* Ga4TeSe2S (space group Cm, no. 8), (001) biaxial strain, ε = -1.2%: DFT-PBEsol mh* (harmonic average over directions) 0.272 m_0
* ScY2Al3N6 (space group P3m1): DFT-r2SCAN mh* (harmonic average over directions) 3.085 m_0
* zinc-blende SiGe (space group F-43m): RPBE mh* (harmonic average over directions) 0.131 m_0
* Cs2AgBiIBr5 (space group I4mm, no. 107): DFT-PBEsol mh* (harmonic average over directions) 0.328 m_0
* La2Si2O7 (space group P2_1/m, no. 11): DFT-PBEsol mh* (harmonic average over directions) 1.849 m_0, G_VRH 42.01 GPa, VRH Young's modulus 110.4 GPa, polycrystalline Poisson's ratio ν (Hill average) 0.315, longitudinal sound velocity vl (polycrystalline) 5.806 km/s
* barium monoferrite (BaFe2S4) (space group I4/m): AM05 mh* (harmonic average over directions) 1.620 m_0, largest on-site spin moment 2.674 μ_B
* CdZn2S3 (space group P3m1), -3.6% uniaxial strain along [1-100]: revPBE+D3(BJ) mh* (harmonic average over directions) 0.538 m_0
* MgPbS2 (space group Pmmn): DFT (LDA) mh* (harmonic average over directions) 0.371 m_0
* Zr4S5Se3, sheet, +3.2% biaxial strain in its plane: DFT (LDA) mh* (harmonic average over directions) 0.219 m_0
* CdHg2Zn5Te8 (space group Pm): DFT-PBE mh* (harmonic average over directions) 0.182 m_0
* Li2SnMoO6 (space group R-3): TPSS mh* (harmonic average over directions) 1.781 m_0
* PbZnTe2 (space group P-4m2, no. 115): PBE+D3 (remark: doubtful: the gap is so narrow that the bands may be inverted) mh* (harmonic average over directions) 0.431 m_0
* CdPbO2, sheet, +2% biaxial strain in its plane: DFT-PBEsol mh* (harmonic average over directions) 0.535 m_0, strain energy 6.193 meV per atom, average in-plane stress (tensile positive) 1.176 N/m
* Pb8S2Se3Te3 (space group Pmm2, no. 25), uniaxial strain ε = +1% along [001]: DFT-PBE (remark: doubtful) mh* (harmonic average over directions) 0.437 m_0
* LuVS4 (space group I41/amd), -3% uniaxial strain along [110]: RPBE mh* (harmonic average over directions) 1.278 m_0
* YB3O6 (space group Ibam, no. 72): DFT-PBEsol mh* (harmonic average over directions) 2.319 m_0